Simulation summary

r²SCAN+rVV10 gives GeS$_4$Ta (No. 44) a magnetization M of 0.00 Bohr magnetons per atom.
r²SCAN+U gives Co$_3$CuO$_4$ (No. 63) a magnetization M of 0.25 Bohr magnetons per atom.
r²SCAN+rVV10 predicts that CCuF$_6$ (No. 12) has a magnetization M of 0.00 Bohr magnetons per atom.
r²SCAN+rVV10 gives Ca$_2$S$_4$Sn (No. 2) a magnetization M of 0.00 Bohr magnetons per atom.
r²SCAN+rVV10 gives BiMoO$_4$ (No. 119) (remark: the magnetic order is undecided) a magnetization M of 0.00 Bohr magnetons per atom.
r²SCAN predicts that As$_7$O$_{20}$Te (No. 5) has a magnetization M of 0.00 Bohr magnetons per atom.
r²SCAN+rVV10 gives Cu3SF (P1) a magnetization M of 0.00 Bohr magnetons per atom.
r²SCAN predicts that AlGaPd (No. 216) has a magnetization M of 0.00 Bohr magnetons per atom.
r²SCAN gives Cu$_3$O$_5$Zn$_2$ (No. 5) a magnetization M of 0.00 Bohr magnetons per atom.
r²SCAN+U predicts that BaV$_4$O$_{10}$·4H$_2$O (No. 2) has a magnetization M of 0.00 Bohr magnetons per atom.
r²SCAN+U predicts that Fe$_3$GaO$_6$ (No. 155) has a magnetization M of 0.00 Bohr magnetons per atom.
r²SCAN gives AgC$_{16}$Ga$_8$Sc$_{48}$Zn$_7$ (No. 225) a magnetization M of 0.04 Bohr magnetons per atom.
r²SCAN+rVV10 predicts that PdTe$_4$ (No. 14) has a magnetization M of 0.00 Bohr magnetons per atom.
r²SCAN predicts that BiCu$_8$ (No. 139) has a magnetization M of 0.00 Bohr magnetons per atom.
r²SCAN+rVV10 predicts that PdScTe$_3$ (No. 194) has a magnetization M of 0.00 Bohr magnetons per atom.
r²SCAN gives N$_4$Ti$_3$V (No. 166) a magnetization M of 0.00 Bohr magnetons per atom.